Crystal  Symmetry  Case  Method  Lowest optical phonon at the zone centre (negative if imaginary) [cm⁻¹]
Zn3Cd3S4Te2  P3m1  -  Stillinger-Weber (force field)  37.11
Nb3Ir  Pm-3n  +0.5% biaxial strain in the (001) plane  HSE06  120.9